O diffusion along the Σ11 symmetric tilt grain boundary of fcc Ir with boundary plane (113) and tilt axis [1-10] | PBEsol (remark: the same calculation in r2SCAN missed its lab check) | segregation energy from the energetically most favorable site in bulk iridium (negative if exothermic) -0.71 eV